Simulation summary

Formula	System	Method	Remark	Result
amorphous HfO2 on amorphous InGaZn4O7	O vacancy (charge 0; 3.1 Å into the amorphous HfO2 from the interface; nearest its centre are Zn at 1.7 Å, Hf at 2.1 Å and Hf at 2.1 Å) in a stack	PBEsol on HSE06 geometries	atoms' shifts narrowly missed their lab check; one small model of the interface; includes a wider rearrangement of the stack	initial-state Hf 4f binding-energy shift caused by the defect (one atom 2.6 Å from the defect's centre) -0.14 eV; initial-state O 1s binding-energy shift caused by the defect (one atom 2.7 Å from the defect's centre) 0.20 eV; initial-state O 1s binding-energy shift caused by the defect (one atom 3.0 Å from the defect's centre) -0.07 eV; initial-state O 1s binding-energy shift caused by the defect (mean over 2 atoms 3.1 Å from the defect's centre) 0.15 eV; initial-state O 1s binding-energy shift caused by the defect (one atom 3.2 Å from the defect's centre) -0.02 eV; initial-state O 1s binding-energy shift caused by the defect (one atom 3.3 Å from the defect's centre, the lower in value of 2 sorts there) 0.06 eV
monoclinic HfO2(001) on amorphous SiO2	interstitial H (charge -1; 4.5 Å into the monoclinic HfO2 from the interface; nearest its centre are H at 0.0 Å, Hf at 2.0 Å and O at 2.1 Å) in a stack	PBEsol on HSE06 geometries	atoms' shifts narrowly missed their lab check; one small model of the interface	initial-state Hf 4f binding-energy shift caused by the defect (one atom 2.0 Å from the defect's centre) -0.35 eV; initial-state O 1s binding-energy shift caused by the defect (one atom 2.1 Å from the defect's centre) -0.51 eV; initial-state Hf 4f binding-energy shift caused by the defect (mean over 2 atoms 2.1 Å from the defect's centre) -0.25 eV; initial-state O 1s binding-energy shift caused by the defect (mean over 2 atoms 2.2 Å from the defect's centre) -0.28 eV; initial-state O 1s binding-energy shift caused by the defect (one atom 2.3 Å from the defect's centre) -0.15 eV; initial-state O 1s binding-energy shift caused by the defect (one atom 2.4 Å from the defect's centre) -0.19 eV
Ti3AlC(001)/a-HfO2/Ti3AlC(001) stack	La on Hf's site (2.7 Å into the amorphous HfO2 from the electrode's outer plane; nearest its centre are La at 0.0 Å, O at 2.3 Å and O at 2.3 Å) in a stack	PBEsol on r2SCAN geometries	atoms' shifts narrowly missed their lab check; one small model of the interface; the stack's own moments are left out	initial-state Hf 4f binding-energy shift caused by the defect (one atom 3.6 Å from the defect's centre, the highest in value of 3 sorts there) 0.00 eV; initial-state O 1s binding-energy shift caused by the defect (one atom 3.6 Å from the defect's centre) -0.03 eV; initial-state Ti 2p binding-energy shift caused by the defect (one atom 3.6 Å from the defect's centre) 0.07 eV